DFT results

Task: estimate the r²SCAN, at 0 K, by one route result for α-bismuth ferrite.
Answer: spontaneous polarization P$_s$ 107.3 μC/cm2
As measured, it has a spontaneous polarisation of 100 μC/cm² (distorted perovskite, approximate).